Computed values

| Compound | Symmetry | Functional | Remark | Energy of mixing from Sr3Ga2P4 and Ca3Ga2P4 in the C2/c structure [meV/atom] |
|---|---|---|---|---|
| strontium calcium gallium phosphide (Sr3Ca3Ga4P8) | C2, #5 | SCAN+rVV10 | doubtful: it includes the strain energy of another functional's geometry | 8.218 |